* α-FeSO4 (Cmcm): LDA+U net magnetic moment μ 0.7 μB per atom